Q: What does PET-MAD-S 1.6 (machine-learned potential) give for CsTlSe2 [I4/mcm]?
A: The Voigt–Reuss–Hill shear modulus is 12.00 GPa, the Hill-averaged Young's modulus is 30.12 GPa, the elastic stiffness c11 is 36.85 GPa, the elastic stiffness c12 is 9.16 GPa, the elastic stiffness c13 is 7.89 GPa and the elastic stiffness c33 is 65.93 GPa.

Task: estimate the SevenNet-0 (machine-learned potential) result for La2Co2Ge2N [C2/m].
Answer: Voigt–Reuss–Hill shear modulus 24.71 GPa, Hill-averaged Young's modulus 67.06 GPa, Poisson's ratio from the Hill-averaged bulk and shear moduli 0.357, aggregate compressional wave velocity V_P 3.932 km s⁻¹, isotropic aggregate V_S 1.854 km s⁻¹ and Debye characteristic temperature from elastic data 235.7 K